Formula; Symmetry; System; Theory; Result
KNaGdNbO5; P4/nmm; (001) surface, ending in half a plane of K over O; r2SCAN; γ_surf 0.64 J/m^2
α-BeO; -; oxygen divacancy (VO–VO); r2SCAN; "metastable trap level Et − Ev (3+/2+) 2.01 eV; metastable trap level Et − Ev (2−/3−) 8.02 eV"